La5AuSn3 [No. 193] by r2SCAN → mean net atomic charge of La from Bader analysis 1.31 e, mean net atomic charge of Au from Bader analysis -1.09 e, mean net atomic charge of Sn from Bader analysis -1.82 e
MgNbNi2 [P4/mmm] by r2SCAN → mean net atomic charge of Mg from Bader analysis 1.54 e, mean net atomic charge of Nb from Bader analysis 0.87 e, mean net atomic charge of Ni from Bader analysis -1.21 e
Ca8MgPd2 [No. 12] by r2SCAN → mean net atomic charge of Ca from Bader analysis 1.10 e, mean net atomic charge of Mg from Bader analysis -2.44 e, mean net atomic charge of Pd from Bader analysis -3.17 e
La12Zn5In [No. 71] by r2SCAN → mean net atomic charge of La from Bader analysis 0.72 e, mean net atomic charge of Zn from Bader analysis -1.35 e, mean net atomic charge of In from Bader analysis -1.88 e
TaIrZn [No. 189] by r2SCAN → mean net atomic charge of Ta from Bader analysis 1.34 e, mean net atomic charge of Ir from Bader analysis -1.47 e, mean net atomic charge of Zn from Bader analysis 0.13 e
Y2PdSi3 [No. 69] by r2SCAN → mean net atomic charge of Y from Bader analysis 1.73 e, mean net atomic charge of Pd from Bader analysis -1.46 e, mean net atomic charge of Si from Bader analysis -0.66 e
Cs2Bi2SnS6 [C2/m] by r2SCAN+rVV10 → mean net atomic charge of Cs from Bader analysis 0.82 e, mean net atomic charge of Bi from Bader analysis 1.37 e, mean net atomic charge of Sn from Bader analysis 1.71 e, mean net atomic charge of S from Bader analysis -1.01 e
C8H16Au2N8Ni [C2/m] by r2SCAN+rVV10 → mean net atomic charge of Ni from Bader analysis 1.24 e, mean net atomic charge of Au from Bader analysis 0.30 e, mean net atomic charge of C from Bader analysis 0.59 e, mean net atomic charge of N from Bader analysis -1.26 e, mean net atomic charge of H from Bader analysis 0.22 e
Li8Mn4O11 [No. 1] by r2SCAN+U → mean net atomic charge of Li from Bader analysis 0.90 e, mean net atomic charge of Mn from Bader analysis 1.82 e, mean net atomic charge of O from Bader analysis -1.32 e
Rb4K2BiAs [P-6m2] by r2SCAN+rVV10 → mean net atomic charge of Rb from Bader analysis 0.66 e, mean net atomic charge of K from Bader analysis 0.69 e, mean net atomic charge of Bi from Bader analysis -1.99 e, mean net atomic charge of As from Bader analysis -2.04 e
BaMnSn2Se4 [No. 63] by r2SCAN+rVV10 → mean net atomic charge of Ba from Bader analysis 1.46 e, mean net atomic charge of Mn from Bader analysis 1.06 e, mean net atomic charge of Sn from Bader analysis 0.95 e, mean net atomic charge of Se from Bader analysis -1.10 e
BaUPO2 [No. 63] by r2SCAN → mean net atomic charge of Ba from Bader analysis 1.56 e, mean net atomic charge of U from Bader analysis 2.33 e, mean net atomic charge of P from Bader analysis -1.53 e, mean net atomic charge of O from Bader analysis -1.18 e
AuH3SBr3 [No. 7] by r2SCAN+rVV10 → mean net atomic charge of Au from Bader analysis 0.41 e, mean net atomic charge of H from Bader analysis 0.17 e, mean net atomic charge of S from Bader analysis 0.22 e, mean net atomic charge of Br from Bader analysis -0.37 e
SrRh2 [No. 194] by r2SCAN → mean net atomic charge of Sr from Bader analysis 1.28 e, mean net atomic charge of Rh from Bader analysis -0.64 e
CuAu6In [No. 123] by r2SCAN → mean net atomic charge of Cu from Bader analysis 0.41 e, mean net atomic charge of Au from Bader analysis -0.22 e, mean net atomic charge of In from Bader analysis 0.93 e
LaMn4Si2 [No. 136] by r2SCAN → mean net atomic charge of La from Bader analysis 1.42 e, mean net atomic charge of Mn from Bader analysis 0.27 e, mean net atomic charge of Si from Bader analysis -1.25 e